Calculated properties

monoclinic NiCo2Se4, (001) surface plane, 10.5 Å thick film by DFT (PBEsol) → near-Fermi-level density of states (DOS, window half-width ≈ 0.2 eV) 0.945 states/eV per atom
Pb7S3Se4 (C2/m), neutral point defect Se_S (site 2 of 2), 42-atom cell, μ_i = μ_i(pure element) by DFT-LDA (remark: doubtful: it includes the strain energy of another functional's geometry) → E_form 0.06 eV
Sr2AlO3H (I4mm), neutral point defect V_Sr (next to 4 H and 5 O), supercell size: 35 atoms by DFT (PBEsol) (remark: doubtful: the moment doesn't fit the electron count, so bands are partly filled on this k-mesh) → total magnetization of the cell 0.876 μB, largest atomic spin magnetic moment 0.107 μB
BiIn3Te6 (P21/m), free-standing 2D crystal, 1-layer-thick film by v2-sregTM → computed minimum direct energy gap 0.724 eV
Sr4RuFe3O12 (P4/mmm), neutral point defect Ru_Fe (site 1 of 3), 40-atom cell, μ_i = μ_i(pure element) by r2SCAN meta-GGA (remark: doubtful) → E_form 0.81 eV
YRuIn3 (Pm-3m) by r2SCAN+SOC → near-Fermi-level density of states (DOS, window half-width ≈ 0.4 eV) 0.409 states/eV per atom
BiSb2Te4 (R-3m), neutral point defect V_Te (6-fold site), 28-atom cell, μ_i = μ_i(pure element) by rVV10 → E_form 0.30 eV
Y2GeMoO8 (I-4) by DD-RSH-CAM → computed largest energy gap near the Fermi level 5.095 eV, computed HOMO-LUMO gap 5.095 eV
TaMnGe (P-62m), (10-10) surface plane, 11.1 Å thick film by HSE06 hybrid DFT (remark: doubtful: the result may owe much to the strain of another method's geometry) → net magnetic moment μ 0.92 μB per atom
CaAu5Ga2 (Immm) by rev-vdW-DF2 (remark: doubtful: it includes the strain energy of another functional's geometry) → ΔE_f -0.36 eV/atom
TaNb4Si3 (C2/c), neutral point defect Nb_Ta, supercell size: 32 atoms by r2SCAN+SOC → near-Fermi-level density of states (DOS, window half-width ≈ 0.4 eV) 0.511 states/eV per atom
Ti4Rh3 (R-3), neutral point defect C_i, 28-atom supercell, Rh-rich conditions by r2SCAN+D3(BJ)-ATM → E_form -0.37 eV
YSc2AlN4 (C2/m), neutral point defect V_Sc, supercell size: 32 atoms by DFT (PBEsol) (remark: doubtful: the moment doesn't fit the electron count, so bands are partly filled on this k-mesh) → computed largest energy gap near the Fermi level 0.790 eV, computed HOMO-LUMO gap 0.000 eV
YAl, (001)-cut slab, thickness ~11 Å, Si replacing the outermost Al atoms by HISS → electron work function 2.88 eV
MoB-type tungsten monoboride, (100) surface plane, 7.8 Å thick film by r2SCAN meta-GGA → surface energy per unit area 3.81 J m⁻²
V4AlSe8 (F-43m), neutral point defect Se_i, 26-atom cell, μ_i = μ_i(pure element) by DFT (PBEsol) → E_form 1.83 eV